Simulation summary

trigonal CCr$_4$Ge$_2$N (No. 164) by DFT (r2SCAN) -> NN Cr–C separation 2.02 Å, NN Cr–N separation 2.03 Å, NN Cr–Ge separation 2.61 Å
tetragonal strontium zinc germanide (SrZn$_2$Ge$_2$) (No. 139) by DFT (r2SCAN) -> smallest germanium–germanium separation d$_{min}$ 2.53 Å, NN Zn–Ge separation 2.58 Å, NN Sr–Ge separation 3.35 Å
Y2CSe (R3m) by DFT (r2SCAN) -> NN Y–C separation 2.53 Å, NN Y–Se separation 2.94 Å
Li2PmErSe4 (P2/m) by DFT (r2SCAN) -> NN Li–Se separation 2.82 Å, NN Er–Se separation 2.84 Å, NN Pm–Se separation 2.91 Å
Y4AlSe3 (Pm-3m) by DFT (r2SCAN) -> NN Y–Al separation 2.92 Å, NN Y–Se separation 2.92 Å
Cr6S8U (R-3, rhombohedral) by DFT (r2SCAN) -> NN Cr–S separation 2.34 Å, NN U–S separation 2.82 Å
NaSn2Cl5 (Pnnm) by r2SCAN+rVV10 -> NN Sn–Cl separation 2.56 Å, NN Na–Cl separation 2.77 Å
triclinic C$_9$H$_9$CuNO$_2$S (No. 2) by r2SCAN+rVV10 -> NN N–Cu separation 1.93 Å